Simulation summary

* amorphous SiO2 with 4.1 OH per nm², reaction O-H* + HfI4 → O-HfI3* + HI at a full inhibitor layer of bis(dimethylamino)dimethylsilane (bound by SiMe2(NMe2)2 + H* → SiC4H12N* + C2H7N; 2.1 per nm²), less one molecule per cell,, 1.45 nm² cell, gas at 10 Pa: transition-state theory on rev-vdW-DF2//r2SCAN+rVV10 (remark: not checked against measurements; an unconfirmed saddle; one patch of a glass that a learned potential made; the reference layer relaxed to a lower form; the separated products may be too high; the slab has a lower form; with estimated vibrations) log10 of the net rate per site in s⁻¹ at 150 °C, ignoring competing reactions -0.4, log10 of the net rate per site in s⁻¹ at 250 °C, ignoring competing reactions -0.7, log10 of the net rate per site in s⁻¹ at 350 °C, ignoring competing reactions -0.8